| crystal | symmetry | method | offset of the lowest direct bandgap above the fundamental bandgap in one-shot GW before excitonic corrections [eV] |
|---|---|---|---|
| barium borate | R3c, No. 161 | G0W0 from r²SCAN | 0.09 |
| aluminum orthovanadate | P3121, No. 152 | G0W0 from r²SCAN | 0.00 |
| AgAlO2 | P63/mmc | G0W0 from r²SCAN | 1.15 |
| CdO7Sb2Sr | Imma, No. 74 | G0W0 from r²SCAN | 0.09 |
| BLiO4Si | I-4, No. 82 | G0W0 from r²SCAN | 0.55 |
| BBaF5 | P21, No. 4 | G0W0 from r²SCAN | 0.00 |
| FMoO4Sc | P4/nmm, No. 129 | G0W0 from r²SCAN | 0.00 |